First-principles data

CuGaAl [F-43m, #216] was studied in HISS (remark: without LO-TO splitting), where its highest optical phonon frequency at Γ equals 262 cm⁻¹.

Hg2Zn3SeTe4 [R3m, #160] was studied in Stillinger-Weber (force field), where its elastic stiffness constant C44 equals 16.12 GPa, its VRH Poisson's ratio equals 0.335, its longitudinal sound speed in the polycrystalline material equals 3.312 km s⁻¹, its shear sound speed (polycrystalline) equals 1.649 km s⁻¹ and its Debye characteristic temperature from elastic data equals 178.6 K.

Within HSE06, Nb4Mo3Pt [Pmmm, #47] is found to have a V/N of 16.5 A^3/atom.

Within LDA, anhydrite (calcium sulphate) [Cmcm, #63] (-1.6% [100] uniaxial strain) is found to have a strain energy Es of 1.453 meV per atom and a stress along the uniaxial loading direction (positive for tension) of -2.537 GPa.

Within r2SCANh, ordered AlAs0.4Sb0.6 [I-4m2, #119] (biaxial ε∥ = +2%, (001) plane) is found to have a calculated band gap of 1.46 eV.

Zr2RhP [Amm2, #38] was studied in PET-OMat-S (machine-learned potential) (remark: without LO-TO splitting), where its highest optical phonon frequency at Γ equals 312 cm⁻¹.

Within optB86b-vdW, RhCuAg4 [Pmmm] is found to have an electronic density of states near the Fermi level (within about 0.2 eV) of 0.607 states/eV per atom, a spin polarization near the Fermi level of -21.74 % and a largest local magnetic moment (spin contribution) of 0.363 Bohr magnetons.

Within optB88-vdW, Ca3SbIBr2 [P4/mmm, #123] is found to have a V/N of 33.4 A^3/atom.